Within DFT (PBEsol), SrTiCl6 [R-3m] is found to have a one-third of the trace of the high-frequency dielectric tensor of 2.830, a polarization-averaged long-wavelength refractive index of 1.682 and a birefringence Δn (n_e − n_o) of 0.177.
CdGaAlSTeSe2 [#1] was studied in r2SCAN+D3(BJ), where its one-third of the trace of the high-frequency dielectric tensor equals 6.149 and its polarization-averaged long-wavelength refractive index equals 2.480.
CaTa2O6 (calcium metatantalate) [#12] was studied in DFT (r2SCAN), where its one-third of the trace of the high-frequency dielectric tensor equals 3.712 and its polarization-averaged long-wavelength refractive index equals 1.927.
In experiments on AlF3 (R-3c), the refractive index is 1.35 (at 500 nm). α-AlF3 [R-3c] was studied in DFT (PBEsol), where its one-third of the trace of the high-frequency dielectric tensor equals 1.980, its polarization-averaged long-wavelength refractive index equals 1.407 and its birefringence Δn (n_e − n_o) equals 0.001.
Within DFT (PBEsol), Be2SnSiP4 [#82] (+2% biaxial strain in the (001) plane) (remark: doubtful) is found to have a one-third of the trace of the high-frequency dielectric tensor of 10.71 and a polarization-averaged long-wavelength refractive index of 3.272.
Fr2Na3I2Cl3 [#8] was studied in DFT (r2SCAN), where its one-third of the trace of the high-frequency dielectric tensor equals 2.654 and its polarization-averaged long-wavelength refractive index equals 1.629.
Within DFT (r2SCAN), Ag2MgGeTe4 [#82] (remark: doubtful) is found to have a one-third of the trace of the high-frequency dielectric tensor of 9.859 and a polarization-averaged long-wavelength refractive index of 3.140.
Within r2SCAN+D3(BJ), BaSr2O3 [#63] is found to have a one-third of the trace of the high-frequency dielectric tensor of 3.864 and a polarization-averaged long-wavelength refractive index of 1.966.
Within DFT (r2SCAN), Ca6HfSe8 [#225] is found to have a one-third of the trace of the high-frequency dielectric tensor of 5.222, a polarization-averaged long-wavelength refractive index of 2.285 and a birefringence Δn (n_e − n_o) of 0.000.
YCO3F [P-62m] was studied in r2SCAN+D3(BJ)-ATM, where its one-third of the trace of the high-frequency dielectric tensor equals 3.074, its polarization-averaged long-wavelength refractive index equals 1.753 and its birefringence Δn (n_e − n_o) equals 0.110.
KNaAu2Te2 [#38] was studied in DFT (r2SCAN), where its one-third of the trace of the high-frequency dielectric tensor equals 5.418 and its polarization-averaged long-wavelength refractive index equals 2.328.
Within EV93, SrCa3O4 [#221] (+2% biaxial strain in the (001) plane) is found to have a one-third of the trace of the high-frequency dielectric tensor of 3.651, a polarization-averaged long-wavelength refractive index of 1.911 and a birefringence Δn (n_e − n_o) of 0.010.